* S-decorated asymmetric Σ75 (3 -4 0)/(2 -11 10) grain boundary (52.2°) in bcc Mo, lowest configuration found in the search, areal density 5.37 solute atoms/nm²: r²SCAN (remark: the solute changed the boundary's structure; a lower structure may exist) shortest S-Mo distance 2.34 Å, mean Bader charge of the S solute atoms -1.10 e, mean Voronoi volume of the S solute atoms 15.6 Å³